Compound; Case; Theory; Remark; Result
O_3≡Si• defect near the SiO2/Si(001) interface (model 2); 2.6 Å into the amorphous SiO2 from interface 1, total charge 0, reaction: Si-H → bare Si + H on a nearby anion; r2SCAN + harmonic transition-state theory; "one path at one site in one model; the products have a lower arrangement; only H's modes are counted; no tunnelling; the same calculation in HSE06 missed its lab check"; "reverse-rate isotope ratio, H over D, at T = 125 °C 4.2; reverse-rate isotope ratio, H over D, at T = 400 °C 2.5"
amorphous indium zinc oxide with In:Zn = 5:1; -; HSE06; "a learned potential made the glass; not checked against measurements"; mean m*e (electron effective mass) 0.217 mₑ
H/Si(100)-(2×1) at 1 ML coverage (one H on each dimerized Si); "band of the C-H stretch of CH2 bonded to C and N (the lower in wavenumber of 2 such; 2 modes per cell) at the reacting site after the step Si-H* + Hf(NEtMe)4 → Si-Hf(NEtMe)3* + HNEtMe, cell area 1.2 nm²"; PBEsol; "not checked against measurements; the product may have lower forms"; IR intensity per cell with the field normal to the surface 47 km/mol
AlN(0001) with three NH2 and one NH3 per four outermost Al atoms, one on each; "surface N atom (bonded to 2 H and Al, and to Al of the adsorbate; donating 2 H bonds to N; 0.1 Å above the adsorbate-free surface's top heavy atom) beside intact adsorbed AlMe2(OiPr), coverage 1.00 × 10¹⁴ cm⁻²"; PBEsol ΔSCF on r2SCAN+rVV10 geometries; "its lab check passed, but had no case like this; the slab has an unscreened polarization field; the slab's own field lowers the top's lines by roughly 0.55 eV against the substrate's"; "N 1s BE (vs. E_vac of the adsorbate-free surface, one-point calibration to experiment) 401.99 eV; N 1s binding energy shift relative to the substrate peak 1.15 eV"
fcc Cu(111) / Ta-terminated CuAl2-type Ta2Si(110) junction; lower crystal first, 4:1 ratio of surface cells, max. strain 0.2%, 29° between close-packed directions of adjacent crystals; r2SCAN + Landauer transport; "this method missed its lab check on sharp joins of pure metals; an idealized interface; a lower structure may exist"; "specific resistance 3.00 fΩ m²; mean electron reflectivity seen from the lower Cu 80.5 %; averaged electron reflection probability from the overlying Ta2Si side 49.9 %; areal Landauer conductance 0.2172 ×10¹⁵ S/m²"
gas-phase reaction As(OMe)3 → As(OMe)2 + OMe; -; a collision-limit estimate on r2SCAN-D4//PBE0-D3(BJ); not checked against measurements; "log10 k∞ (s⁻¹), upper bound, 200 °C -14.4; log10 k∞ (s⁻¹), upper bound, 300 °C -8.6; log10 k∞ (s⁻¹), upper bound, 400 °C -4.5"
(10-14) surface of NiCl2; reaction Ni* + PEt3(g) → Ni(PEt3)* at a top Ni atom (originally bonded to 5 Cl), 1.44 nm² surface cell; RPBE//r2SCAN+rVV10; not checked against measurements; reaction energy for uptake of the ligand -0.65 eV
a shorted capacitor of tetragonal (P4mm) KNbO3 (001) between VN(001) electrodes; 17 cation planes thick, ending in NbO2, rock-salt VN strained to fit the film, abrupt single-domain model, at the interface that the polarization points away from; r2SCAN+rVV10; not checked against measurements; "Nb(film)–V(electrode) contacts per unit interface area 25.4 per nm²; shortest distance from a film niobium atom to an electrode vanadium atom 3.14 Å; mean separation of film Nb and electrode V atoms in contact across the interface 3.14 Å"
Pt-for-W substitution in a freestanding 2H-phase WSe2 monolayer; -; r2SCAN+rVV10 with spin–orbit coupling; such values missed their lab check; "(-/2-) charge transition level above the VBM 1.82 eV; (-/2-) charge transition level below the CBM -0.41 eV; ε(-1/-2) vs. vacuum -3.27 eV"
CO/anatase TiO2(101) adsorption system with a bare substrate; adsorbed as the whole molecule, 0.86 per square nanometre; RPA@PBEsol//r2SCAN+rVV10; -; binding energy to the surface (negative if bound) -0.36 eV
SiH2N(CH3)2* → N(CH3)2* + SiH2* over the Si-terminated (011) facet of RhSi (MnP-type structure, b < a < c); -; RPBE//rev-vdW-DF2; -; barrier height from the adsorbed reactant to the transition state 0.51 eV
rocksalt-structured GaN with 33.3% of its cation sites taken by Mg and 16.7% by Ta; σ = 0, single SQS configuration, Ga24Mg16Ta8N48; HSE06 on r2SCAN+rVV10 geometries; the same calculation in r2SCAN+rVV10 missed its lab check; energy relative to the wurtzite phase 252.3 meV per formula unit
fluorinated α-Al2O3(0001), with 15.3 F per nm²; ligand transfer F* + Zn(CH3)2 → CH3* + ZnF(CH3), which hands CH3 to a top Al atom (originally bonded to 3 O and 3 F), 1.37 nm² cell; transition-state theory on RPBE//r2SCAN+rVV10; "r2SCAN+rVV10 missed its lab check on barriers; a surface atom is also pulled from its site; the products lie above the transition state"; "log10 of the pseudo-first-order rate constant in s⁻¹ per free site, from the gas at 1 Torr and 150 °C -22.8; log10 of the pseudo-first-order rate constant in s⁻¹ per free site, from the gas at 1 Torr and 250 °C -18.0; log10 of the pseudo-first-order rate constant in s⁻¹ per free site, from the gas at 1 Torr and 350 °C -14.8"
pair of hydrogen atoms in a single oxygen vacancy in a-InGaZnO4 at a low density of 4.75 g/cm³; Fermi level at the CB minimum, reservoirs ½O2 and ½H2; HISS; "a learned potential made the glass; not checked against measurements"; "site-to-site variation (standard deviation) of ΔHf for the defect with charge +2 0.59 eV; site-to-site variation (standard deviation) of ΔHf for the defect with charge 0 0.57 eV"
a free-standing (11-20) film of 10 cation layers cut from wurtzite (P63mc) ZnO; with 1 × (O replaced by 2 F) on each face per 29 Å² cell; r2SCAN+rVV10; not checked against measurements; "average Bader charge per cation in cation layer 1 from each surface, both sides averaged 1.34 e; average Bader charge per cation in cation layer 2 from each surface, both sides averaged 1.28 e; average Bader charge per cation in cation layer 3 from each surface, both sides averaged 1.27 e; average Bader charge per cation in cation layer 4 from each surface, both sides averaged 1.27 e; average Bader charge per cation in cation layer 5 from each surface, both sides averaged 1.27 e"
gaseous Ir(hfac)(CO)2; name: dicarbonyl(hexafluoroacetylacetonato)iridium; binary-encounter-Bethe (BEB) theory on Hartree-Fock orbitals with an ωB97M-V threshold; "not checked against measurements; Hartree-Fock's electronic state may differ from DFT's"; "Maxwellian-averaged ionization rate coefficient at an electron temperature of 2 eV 3.5e-16 m³/s; Maxwellian-averaged ionization rate coefficient at an electron temperature of 3 eV 2.8e-15 m³/s; Maxwellian-averaged ionization rate coefficient at an electron temperature of 5 eV 1.9e-14 m³/s; Maxwellian-averaged ionization rate coefficient at an electron temperature of 10 eV 1.2e-13 m³/s"